Calculations on Ga2PAs [No. 156] ((0001) plane strained biaxially by -0.5%) with r2SCAN yield a strain energy of 0.770 meV atom⁻¹ and a mean biaxial stress (tension positive) of -0.987 GPa.

With CHGNet 0.3.0 (machine-learned potential), we obtain for Al4GaInPd4 [No. 12] (uniaxial strain ε = -3% along [001]) a strain energy of 0.969 meV atom⁻¹ and an axial stress under uniaxial loading (tensile positive) of -0.456 GPa.

With MACE-MPA-0 (machine-learned potential), we obtain for SnTaSe2 [No. 187] (uniaxial strain ε = -1.5% along [1-100]) a strain energy of 1.686 meV atom⁻¹ and an axial stress under uniaxial loading (tensile positive) of -1.491 GPa.

Calculations on CdAl4As4S [R3m] (+0.75% biaxial strain in the (0001) plane) with PBEsol yield a strain energy of 1.098 meV atom⁻¹ and a mean biaxial stress (tension positive) of 1.060 GPa.

With PBEsol, we obtain for CuBa4LiC2O10 [No. 121] (uniaxial strain ε = +0.75% along [100]) a strain energy of 0.292 meV atom⁻¹ and an axial stress under uniaxial loading (tensile positive) of 0.907 GPa.

With optB88-vdW, we obtain for KCsH2S2 [No. 6] ((100) plane strained biaxially by -1%) a strain energy of 0.421 meV atom⁻¹ and a mean biaxial stress (tension positive) of -0.255 GPa.

Calculations on Ru2YGeSi [No. 107] ((001) plane strained biaxially by +1%) with r2SCAN yield a strain energy of 3.156 meV atom⁻¹ and a mean biaxial stress (tension positive) of 2.937 GPa.

With MACE-MPA-0 (machine-learned potential), we obtain for Al3B2P3As2 [No. 160] ((0001) plane strained biaxially by -0.75%) a strain energy of 1.277 meV atom⁻¹ and a mean biaxial stress (tension positive) of -1.504 GPa.

Calculations on Ag2RbFrTe2 [No. 164] (strained +1.12% in shear between [11-20] and [1-100]) with r2SCAN yield a strain energy of 0.248 meV atom⁻¹ and a shear stress of 0.194 GPa.

Calculations on TiAg2BeS4 [No. 121] (-3% axial strain along [100] at fixed cross-section) with r2SCAN+rVV10 yield a strain energy of 5.250 meV atom⁻¹ and an axial stress under uniaxial loading (tensile positive) of -2.829 GPa.

With PBEsol+U, we obtain for scheelite-type scandium orthovanadate ((001) plane strained biaxially by +0.75%) a strain energy of 1.094 meV atom⁻¹ and a mean biaxial stress (tension positive) of 2.496 GPa.

Calculations on Ge3Si2C [No. 156] ((10-10) plane strained biaxially by +1%) with SevenNet-0 (machine-learned potential) yield a strain energy of 1.434 meV atom⁻¹ and a mean biaxial stress (tension positive) of 1.286 GPa.

With PET-OMat-S (machine-learned potential), we obtain for magnesium boronitride [No. 123] (uniaxial strain ε = +1.2% along [001]) a strain energy of 0.980 meV atom⁻¹ and an axial stress under uniaxial loading (tensile positive) of 2.406 GPa.

Calculations on 2H-elemental silicon ((0001) plane strained biaxially by +1.5%) with EDIP (force field) yield a strain energy of 6.152 meV atom⁻¹ and a mean biaxial stress (tension positive) of 3.232 GPa.

With r2SCAN, we obtain for CaSrNI [No. 164] ((0001) plane strained biaxially by -0.5%) a strain energy of 0.483 meV atom⁻¹ and a mean biaxial stress (tension positive) of -0.628 GPa.

With r2SCAN, we obtain for CsLi2BiBr6 [R-3] (+0.5% biaxial strain in the (10-10) plane) a strain energy of 0.139 meV atom⁻¹ and a mean biaxial stress (tension positive) of 0.118 GPa.

Calculations on 8H-zinc monosulfide ((11-20) plane strained biaxially by +0.8%) with Stillinger-Weber (force field) yield a strain energy of 0.768 meV atom⁻¹ and a mean biaxial stress (tension positive) of 0.776 GPa.

With rSCAN, we obtain for Ga2S2Se [Cc] (-2% biaxial strain in the (001) plane) a strain energy of 5.158 meV atom⁻¹ and a mean biaxial stress (tension positive) of -1.655 GPa.

Calculations on Al2GaInN4 [No. 121] ((001) plane strained biaxially by -2.4%) with PET-OMat-S (machine-learned potential) yield a strain energy of 10.69 meV atom⁻¹ and a mean biaxial stress (tension positive) of -6.082 GPa.

Calculations on Ni2SiO4 [Fd-3m] (-1.5% biaxial strain in the (111) plane) with rigid-ion Morse (force field) yield a strain energy of 5.531 meV atom⁻¹ and a mean biaxial stress (tension positive) of -6.407 GPa.

Calculations on Ga4Mo2Ti5Hf [No. 12] ((001) plane strained biaxially by +1.6%) with PET-OMAD-S (machine-learned potential) yield a strain energy of 5.438 meV atom⁻¹ and a mean biaxial stress (tension positive) of 3.346 GPa.

With r2SCAN, we obtain for Ga4B2As3Sb3 [No. 156] ((0001) plane strained biaxially by +0.5%) a strain energy of 0.482 meV atom⁻¹ and a mean biaxial stress (tension positive) of 0.688 GPa.

Calculations on LaIn2BiTe4 [P2/m] (+3.6% biaxial strain in the (001) plane) with PBEsol yield a strain energy of 10.12 meV atom⁻¹ and a mean biaxial stress (tension positive) of 1.343 GPa.

With PET-MAD-S 1.6+D3(BJ) (machine-learned potential), we obtain for delafossite CuYO2 [No. 166] (uniaxial strain ε = +2% along [11-20]) a strain energy of 2.848 meV atom⁻¹ and an axial stress under uniaxial loading (tensile positive) of 3.024 GPa.

Calculations on InGa2N3 [Imm2] (-1% biaxial strain in the (100) plane) with GAM yield a strain energy of 2.860 meV atom⁻¹ and a mean biaxial stress (tension positive) of -3.158 GPa.

With PET-OMat-S (machine-learned potential), we obtain for strontium monoaluminate [No. 5] ((010) plane strained biaxially by -1.5%) a strain energy of 3.055 meV atom⁻¹ and a mean biaxial stress (tension positive) of -2.297 GPa.

Calculations on Al2PSb [P-4m2] (+1% biaxial strain in the (110) plane) with r2SCAN yield a strain energy of 1.667 meV atom⁻¹ and a mean biaxial stress (tension positive) of 1.071 GPa.

Calculations on KAcSe2 [No. 166] ((0001) plane strained biaxially by -2%) with r2SCAN yield a strain energy of 6.476 meV atom⁻¹ and a mean biaxial stress (tension positive) of -1.522 GPa.

Calculations on GaIn3Se2S2 [No. 160] ((0001) plane strained biaxially by +2%) with PET-OMat-S+D3(BJ) (machine-learned potential) yield a strain energy of 5.610 meV atom⁻¹ and a mean biaxial stress (tension positive) of 1.694 GPa.

Calculations on CuLuO2 [No. 194] ((10-10) plane strained biaxially by -1.5%) with r2SCAN yield a strain energy of 6.111 meV atom⁻¹ and a mean biaxial stress (tension positive) of -4.584 GPa.

With SevenNet-0 (machine-learned potential), we obtain for NaCuHgSnSe4 [I-4] (+2.4% biaxial strain in the (110) plane, other dimensions held) a strain energy of 8.163 meV atom⁻¹ and a mean biaxial stress (tension positive) of 1.818 GPa.

Calculations on silicon(IV) oxide [No. 20] (strained +3.6% in shear between [100] and [010]) with Vashishta (force field) yield a strain energy of 1.040 meV atom⁻¹ and a shear stress of 0.673 GPa.